Q: What does r²SCAN ΔSCF on r²SCAN+rVV10 geometries give for a C atom (in C14H16Ru; bonded to 2 C and Ru, and to Ru of the surface) of reacted Ru(EtCp)2 (split into C14H16Ru (on Ru) and 2 × H (on Ru)) on clean Ru(0001) (0.99 nm⁻² coverage) (remark: not checked against measurements; other products may be lower)?
A: The C 1s XPS chemical shift vs. C bonded to H, 2 C and Ru in the free Ru(EtCp)2 molecule (non-hydrogen neighbours at 1.43, 1.43 and 2.18 Å), after addition of the work function of the adsorbate-free surface is -0.70 eV, the initial-state part of the C 1s shift (relative to C bonded to H, 2 C and Ru in gaseous Ru(EtCp)2, 1.43, 1.43 and 2.18 Å from its heavy neighbours, after adding the adsorbate-free surface's work function) is 1.88 eV and the final-state (screening) part of the C 1s shift (relative to C bonded to H, 2 C and Ru in gaseous Ru(EtCp)2, 1.43, 1.43 and 2.18 Å from its heavy neighbours, after adding the adsorbate-free surface's work function) is -2.58 eV.

Task: estimate the RPBE ΔSCF on r²SCAN+rVV10 geometries result for a C atom (bonded to 3 F and C; one of 2 alike) of intact adsorbed hexafluoroacetylacetone (enol) on TiN(111), with a full layer of O in the places of the next N, and H on one O in three (coverage 1.08 per nm²) (remark: not checked against measurements; an idealized termination; a bond of the surface opens).
Answer: core-level C 1s binding-energy shift (relative to C bonded to 3 F and C in gaseous Hhfac, 1.32, 1.34, 1.35 and 1.54 Å from its heavy neighbours, after adding the adsorbate-free surface's work function) -3.38 eV

Q: What does r²SCAN ΔSCF on r²SCAN+rVV10 geometries give for a C atom (bonded to 3 F and C; C-F 1.33 to 1.35 Å, C-C 1.54 Å) of intact adsorbed hexafluoroacetylacetone (enol) on amorphous HfO2 with 6.7 OH groups/nm² (0.84 nm⁻² coverage) (remark: not checked against measurements; one small patch, and a learned potential made the glass; at best metastable, as a reacted form is lower; a bond of the surface opens)?
A: The shift in C 1s binding energy from that of C bonded to 3 F and C in hexafluoroacetylacetone vapor (1.34, 1.34, 1.34 and 1.52 Å from its non-hydrogen neighbors) is -1.99 eV, the initial-state part of the C 1s shift (relative to C bonded to 3 F and C in gaseous Hhfac, 1.34, 1.34, 1.34 and 1.52 Å from its heavy neighbours) is -0.83 eV and the final-state (screening) part of the C 1s shift (relative to C bonded to 3 F and C in gaseous Hhfac, 1.34, 1.34, 1.34 and 1.52 Å from its heavy neighbours) is -1.16 eV.

Task: estimate the HSE06 ΔSCF on r²SCAN+rVV10 geometries result for a C atom (in CH3AlCl; bonded to 3 H and Al) of reacted AlMe2Cl (split into CH3AlCl (on O) and CH3 (on Si)) on amorphous SiO2 with 4.1 F atoms/nm² (0.69 nm⁻² coverage) (remark: not checked against measurements; one small patch, and a learned potential made the glass; the surface is metastable, as it has a lower form; other products may be lower).
Answer: C 1s core-level shift with respect to C bound to 3 H and Al in gaseous dimethylaluminum chloride -0.52 eV